Computed values

aqueous cleavage of the Si-B bond of SiH2(OH)-BH3⁻ (a cluster model of boron-doped silicon) by OH⁻, 3 further explicit waters, etchant at 1 mol/L, direct path with no adduct by DLPNO-CCSD(T)/CBS//B3LYP-D4 plus ωB97M-V/SMD solvation (remark: this method missed its lab check; continuum solvation is poor at so high a charge) → Gibbs energy of the reactant complex relative to the separated reactants (25 °C) 24.9 kJ/mol, Gibbs energy of the first transition state relative to the separated reactants (H transfer, 25 °C) 159.4 kJ/mol, Gibbs energy of the intermediate relative to the separated reactants (with the bond whole, 25 °C) 70.6 kJ/mol, Gibbs energy of the second transition state relative to the separated reactants (Si-O forms, Si-B breaks and H transfer, 25 °C) 86.7 kJ/mol, Gibbs energy of the product complex relative to the separated reactants (25 °C) -100.1 kJ/mol
WSi₂ (tungsten disilicide) in I4/mmm, (1 0 1) slab, outer planes as cut: Si/Si/W/Si at depths of 0.0/1.0/2.0/3.0 Å, axes: 3.2 × 3.2 × 7.9 Å by r2SCAN+rVV10//rev-vdW-DF2 (remark: not checked against measurements) → surface energy (at mid-range chemical potentials) 3.12 J/m2
GaN (gallium nitride), Ni at the Ga position (NiGa), charge 0, spin 3/2, about C3v symmetry, nucleus: N with 1 Ni at 1.95 Å and 3 Ga at 1.95 Å, 1.95 Å from the atom with the most spin, mean of 4 alike by DD-PBE0 on HSE06 geometries → isotropic ¹⁴N hyperfine coupling a 9.94 MHz, axial ¹⁴N hyperfine coupling b (A∥ = a + 2b) 2.70 MHz, quadrupole coupling eQVzz/h of ¹⁴N 0.17 MHz, net spin on the atom (in its Voronoi cell) 0.220 electrons
clean (111) surface of rhodium, surface Rh atom (bonded to 9 Rh, and to O of the adsorbate; 0.1 Å above the adsorbate-free surface's top heavy atom; one of 3 alike) beside reacted N2O (split into N2 (on Rh) and O (on Rh)), coverage 1.01 per nm² by r2SCAN+rVV10 (remark: other products may be lower) → shortest bond length Rh-Rh 2.64 Å, longest bond length Rh-Rh 2.74 Å, bond length Rh-O (to the adsorbate) 1.97 Å
O vacancy plus added H and F near the interface between amorphous HfO₂ and the amorphous In₃GaZn₂O₈ beneath it, 0.5 Å into the amorphous In3GaZn2O8 from interface 1 by HSE (remark: one site in one model; not checked against measurements) → binding energy (positive if bound) relative to a free H atom and a free F atom (charge 0 before and after) 7.00 eV, binding energy (positive if bound) relative to a free H atom and a free F atom (Fermi level at the CBM of amorphous In3GaZn2O8) 7.50 eV
interstitially incorporated H₂ molecule in amorphous indium-gallium oxide (In:Ga molar ratio of 2:1) by HSE06 (relaxed in HSE06) (remark: a learned potential made the glass; not checked against measurements) → standard deviation over sites beside voids of the lowest single-hop barrier (charge 0, from H2 to one H on metal and a hydroxyl) 0.25 eV, standard deviation over sites beside voids of the lowest single-hop barrier (charge 0, H2 moves to another place) 0.36 eV
TiPdGe in Pnma, r2SCAN structure, axes b < a < c by r2SCAN + Boltzmann transport with a constant mean free path (remark: not checked against measurements; its Fermi surface is small, so slight doping could change this greatly) → transverse orbital magnetoresistance Δρ/ρ (averaged over three axes, with field times mean free path at 100 T nm) 5.8 %, transverse orbital magnetoresistance Δρ/ρ (averaged over three axes, with field times mean free path at 1000 T nm) 200 %, longitudinal orbital magnetoresistance Δρ/ρ (averaged over three axes, with field times mean free path at 100 T nm) 0.93 %, longitudinal orbital magnetoresistance Δρ/ρ (averaged over three axes, with field times mean free path at 1000 T nm) 17 %
uncovered (111) face of CoSi₂ with a terminal silicon–cobalt–silicon trilayer, Cl atom (bonded to Si and Co of the surface) of reacted MoCl5 (split into Cl3Mo (on Co and Si), Cl (on Co and Si) and Cl (on Si)), coverage 0.91 per nm² by r2SCAN ΔSCF on r2SCAN+rVV10 geometries (remark: not checked against measurements; other products may be lower) → core-level Cl 2p3/2 binding-energy shift (relative to Cl bonded to H in gaseous HCl, after adding the adsorbate-free surface's work function) -3.32 eV, initial-state part of the Cl 2p3/2 shift (relative to Cl bonded to H in gaseous HCl, after adding the adsorbate-free surface's work function) 0.88 eV, final-state (screening) part of the Cl 2p3/2 shift (relative to Cl bonded to H in gaseous HCl, after adding the adsorbate-free surface's work function) -4.20 eV
bare Ag(111), reaction MoO2Cl2 → MoO2Cl* + Cl* (dissociative adsorption), 1.15 nm² cell by r2SCAN+rVV10 (remark: not checked against measurements) → adsorption energy before reaction (negative if bound) -0.96 eV, reaction energy (from the separated reactants to the product) -0.98 eV
free-standing (100) slab of tetragonal (P42/nmc) Hf₀.₅Zr₀.₅O₂ with 8 cation layers, indexed on a 3.6 × 3.6 × 5.2 Å cell, Hf and Zr in alternate planes, with 2 H2O taken up on each face per 37 Å² cell by LDA on r2SCAN+rVV10 geometries (remark: not checked against measurements) → energy relative to the bulk monoclinic (P21/c) phase and free H2O at 0 K 89.7 meV per cation, energy of the crystal that it was cut from relative to the bulk monoclinic (P21/c) phase 84.5 meV per cation
non-crystalline In-Zn oxide of metal composition In:Zn = 1:3, O atom (bonded to 1 In and 3 Zn; 2.81 Å from the defect) at an O vacancy (charge +2; the missing O was bonded to 4 Zn; nearest metals Zn at 2.4 Å, Zn at 2.5 Å, Zn at 2.5 Å, Zn at 2.6 Å and Zn at 2.8 Å) by r²SCAN (remark: such values missed their lab check; a learned potential made the glass; the sign means little, as η is near 1) → quadrupole coupling C_Q of ¹⁷O 1.56 MHz, field-gradient asymmetry η 0.96
Pt₂Al₃ in P-3m1, r2SCAN structure by GGA-PBEsol → product ρλ of resistivity and mean free path (constant mean free path, along a) 14.3 ×10⁻¹⁶ Ω m², product ρλ of resistivity and mean free path (constant mean free path, along c) 27.6 ×10⁻¹⁶ Ω m², product ρλ of resistivity and mean free path (constant mean free path, from the conductivity's mean over directions) 17.1 ×10⁻¹⁶ Ω m²
amorphous InGaZnO4 of low density (5.53 g/cm³), O atom (bonded to 1 In, 1 Ga and 1 Zn; 2.73 Å from the defect) at an O vacancy (charge 0; the missing O was bonded to 1 Ga and 2 Zn; nearest metals Zn at 1.7 Å, Ga at 1.9 Å, Zn at 2.5 Å, Zn at 3.3 Å and Ga at 3.8 Å) by r²SCAN (remark: not checked against measurements; a learned potential made the glass; it may ionize in a larger cell; with the core hole its sign may differ) → initial-state O 1s binding-energy shift (relative to its element's mean in the defect-free film) -0.31 eV, initial-state O 1s binding-energy shift (relative to the same atom without the defect) -0.06 eV
R3m InGaZnO₄ with 25% of the Zn atoms replaced by La (3.1×10²¹ cm⁻³), crystal with Ga and Zn in separate layers, periodic array of neutral dopants, at the undoped r2SCAN lattice, no spin-orbit coupling by HSE06 on r2SCAN geometries (remark: not checked against measurements) → dopant scattering potential for electrons (rms matrix element times cell volume, between states 1.12 Å⁻¹ apart and 2.69 eV from the band edge) 52 eV Å³
near-interface Si dangling bond with three O back-bonds at SiO₂/Si(001), 3.1 Å into the amorphous SiO2 from interface 1, total charge 0, reaction: Si• + H2 → Si-H + H by HSE (remark: one path at one site in one model; the products have a lower arrangement; this method missed its lab check) → energy of the final state relative to the neutral dangling bond alone and H2 in the gas 0.26 eV
sandwich of m-phase HfO₂(010) between tungsten (110) slabs (oxygen content raised by 5.6 atoms per nm²), O atom (bonded to 2 Hf at 2.09 to 2.21 Å and 2 W at 2.17 to 2.23 Å; 1.8 Å into the monoclinic HfO2(010) from the electrode's outer plane) in a stack by PBEsol ΔSCF on r2SCAN geometries (remark: atoms' shifts narrowly missed their lab check; one small model of the interface; the oxide's binding energies are probably too high) → core-level O 1s binding energy (from the Fermi level, calibrated to one measured line) 531.19 eV
alpha-aluminum oxide, N interstitial (Nᵢ), charge +3 by r²SCAN (remark: such values missed their lab check, which had only other elements; metastable, as the same atoms form a lower defect) → initial-state Al 2p binding-energy shift from the perfect crystal (one atom 2.2 Å from the defect's centre) 1.57 eV, initial-state Al 2p binding-energy shift from the perfect crystal (one atom 2.3 Å from the defect's centre) 1.59 eV, initial-state Al 2p binding-energy shift from the perfect crystal (one atom 2.5 Å from the defect's centre, the lower in value of 2 sorts there) 1.52 eV, initial-state Al 2p binding-energy shift from the perfect crystal (one atom 2.5 Å from the defect's centre, the higher in value of 2 sorts there) 1.60 eV, initial-state Al 2p binding-energy shift from the perfect crystal (one atom 2.9 Å from the defect's centre, the lower in value of 2 sorts there) 1.29 eV, initial-state Al 2p binding-energy shift from the perfect crystal (one atom 2.9 Å from the defect's centre, the higher in value of 2 sorts there) 1.36 eV
gas-phase dissociation RuCpH(CO)⁻ → RuCp(CO)⁻ + H by ωB97M-V//ωB97X-D3(BJ) (remark: not checked against measurements) → dissociation energy at 0 K 3.29 eV
bare ruthenium(0001), reaction Hf(OtBu)4 → C16H35HfO4* + H* (by C-H scission; Hf(OtBu)4 = tetrakis(tert-butoxo)hafnium) at a full inhibitor layer of trimethoxy(propyl)silane (bound by Si(nPr)(OMe)3 → SiC6H15O3* + ½ H2; 1.9 per nm²), less one molecule per cell,, 1.57 nm² cell, gas at 10 Pa by transition-state theory on optB88-vdW//r2SCAN+rVV10 (remark: not checked against measurements; assumes that the H is carried off; with estimated vibrations) → log10 of the net rate per site in s⁻¹, ignoring competing reactions (150 °C) 3.8, log10 of the net rate per site in s⁻¹, ignoring competing reactions (250 °C) 2.5, log10 of the net rate per site in s⁻¹, ignoring competing reactions (350 °C) 1.2
In-Ga-Zn oxide (amorphous, 1:3:6 metal atomic ratio), Zn atom (bonded to 4 O; 3.68 Å from the defect) at an O vacancy holding one H (charge -1; as H on metal; the missing O was bonded to 1 Ga and 3 Zn; nearest metals Ga at 1.8 Å, Zn at 1.9 Å, Zn at 2.2 Å, Zn at 2.6 Å and Zn at 3.3 Å) by r²SCAN (remark: such values missed their lab check; a learned potential made the glass; metals trap two of the electrons, and in HSE06 such forms are almost never as stable as charge +1; the sign means little, as η is near 1) → quadrupole coupling C_Q of ⁶⁷Zn -18.3 MHz, field-gradient asymmetry η 0.92
amorphous SiO2 with 1.4 free OH per nm², etch step (*O)3Si(OH) + HF(g) → (*O)3SiF + H2O(g) (HF replacing OH), at the Si that starts bonded to O at 1.62, O at 1.64, O at 1.64 and O at 1.66 Å, whose 1.62 Å bond breaks, 1.45 nm² cell by HSE06-D3(BJ)//r2SCAN+rVV10 with a ωB97M-V cluster correction (remark: not checked against measurements; one patch of a glass that a learned potential made; one site of one small amorphous model; the surface is metastable, as it has a lower form) → adsorption energy before reaction (negative if bound) -0.36 eV
wurtzite Al0.75Sc0.25N with Mg on 18.8% of the cation sites and compensating vacancies on 6.25% of the N sites, stress-free, one quasi-random Al27Sc12Mg9N45 cell, single domain by r²SCAN (remark: the same calculation in r2SCAN+rVV10 missed its lab check; uncertain, as one strain is very soft) → piezoelectric constant d33 95.7 pm/V, piezoelectric constant d31 -29.0 pm/V, piezoelectric constant d15 -2.1 pm/V
gas-phase bond cleavage in HNSi⁻ yielding SiN + H⁻, parent molecule: iminosilylene by ωB97M-V//ωB97X-D3(BJ) (remark: not checked against measurements; more diffuse functions might bind the anion more; the ion is at best metastable) → dissociation energy at 0 K 4.39 eV
perovskite SrHfO3 with 1 Mg for Sr in 8 formula units, stress-free, space group Pm, pseudocubic axes a ≤ b ≤ c, single domain at 0 K and fixed strain by r2SCAN+rVV10 with PBEsol's Born charges and ε∞ (remark: not checked against measurements) → permittivity between fields of ±1 MV/cm (along c) 25.0, polarization induced by 1 MV/cm (along c) 2.12 μC/cm², energy density stored at 1 MV/cm (along c) 1.06 J/cm³